DFT results

α-cristobalite SiO2(101) with 4.9 single silanols per nm², reaction La-O-H* + AlMe3 → La-O-AlMe2* + CH4 (next cycle's ligand exchange; following O-H* + LaCp3 → O-La(C5H5)2* + CpH and then O-La(C5H5)2* + H2O → O-La(C5H5)(OH)* + CpH and then O-La(C5H5)(OH)* + H2O → O-La(OH)2* + CpH; the grafted La is bonded to two O and two OH of the surface), 1.63 nm² cell
functional: r2SCAN+rVV10
remark: the starting surface has a lower form
saddle-point distance R(H···C) of the bond formed in the reaction: 1.46 angstrom
saddle-point distance R(Al···O) of the bond formed in the reaction: 1.80 angstrom
saddle-point distance R(O···H) of the bond broken in the reaction: 1.23 angstrom
saddle-point distance R(Al···C) of the bond broken in the reaction: 2.14 angstrom
lower bound for the imaginary frequency ν‡ at the saddle point: 1250 1/cm